Simulation summary

Q: What does MACE-MPA-0 (machine-learned potential) give for ZnCd3Sb4P4 in P1?
A: The bulk modulus B_0 is 32 GPa.

Q: What does SevenNet-0 (machine-learned potential) give for Y2InBiO7 in Ama2?
A: The bulk modulus B_0 is 143 GPa.

Task: estimate the PET-MAD-S 1.6 (machine-learned potential) result for Ba2AuCu in P4/mmm.
Answer: bulk modulus B_0 28 GPa

Q: What does DFT (PBEsol) give for Cd5SeTe4 in I-4m2?
A: The bulk modulus B_0 is 43 GPa.

Q: What does DFT (PBEsol) give for Mg2CdZnO4 in R3m?
A: The bulk modulus B_0 is 159 GPa.

Q: What does PET-OMAD-S (machine-learned potential) give for Al4PAsSb2 in Amm2?
A: The bulk modulus B_0 is 61 GPa.

Q: What does DFT (PBEsol) give for In6GaP7 in R3m?
A: The bulk modulus B_0 is 68 GPa.

Task: estimate the DFT (PBEsol) result for Zr4NiCu in Cmmm.
Answer: bulk modulus B_0 124 GPa